Computed values

orthorhombic Mn6B2Si (Immm, orthorhombic), Vac_B^{×} defect (10-fold site), 36 atoms per supercell by r2SCAN+rVV10 → DOS within ~0.4 eV of E_F 0.693 states/eV per atom, spin polarisation near the Fermi level 15.67 %, total magnetization of the cell 40.71 Bohr magnetons, highest spin magnetic moment among all atomic sites 2.058 Bohr magnetons
Ru8SiGe7 (R3) by optB86b-vdW (remark: doubtful: it includes the strain energy of another functional's geometry) → E_form -0.28 eV atom⁻¹
orthorhombic Ni2GeSi (Pmc21, orthorhombic) by PBEsol → E_form -0.47 eV atom⁻¹
BaNbRhO6 (P312) by PBEsol → K_0 93 GPa
monoclinic TaNb6Mo2(100) slab (C2/m, monoclinic), d_slab = 19.5 Å by r2SCAN+SOC → DOS within ~0.2 eV of E_F 1.014 states/eV per atom
orthorhombic Ba4GeP (Fddd, orthorhombic) by mBEEF → DOS within ~0.4 eV of E_F 0.503 states/eV per atom
rhombohedral TaNiSi (R-3m, rhombohedral), Zn_Si defect, substitution level 1/8 by r2SCAN+SOC → ΔE_sub 1.03 eV
rhombohedral Cd6HgS4Se3 (R3m, rhombohedral) by HISS → calculated width of the largest electronic gap close to E_F 1.715 eV, calculated HOMO-LUMO energy gap ΔE_HL 1.715 eV
Mg7In2Ga (P3m1), neutral Mg vacancy (next to 3 Ga, 3 In and 8 Mg), 40-atom cell by HSE06 → DOS within ~0.4 eV of E_F 0.310 states/eV per atom
orthorhombic AuAg3 (Cmcm, orthorhombic) by r²SCAN → lattice constant a 5.805 Å, b 10.06 Å, c-axis lattice parameter 4.773 Å, mass density 12.41 g/cm³, ⟨d_NN⟩ 2.895 Å, minimum nearest-neighbour distance 2.894 Å
monoclinic ScAg8Zn2(110) slab (C2/m, monoclinic), d_slab = 11.9 Å by LDA → DOS within ~0.2 eV of E_F 0.423 states/eV per atom
tetragonal Y12In3Al (P4/mmm, tetragonal), Tl_In defect (site 2 of 2), substitution level 1/6 by r²SCAN → DOS within ~0.4 eV of E_F 1.183 states/eV per atom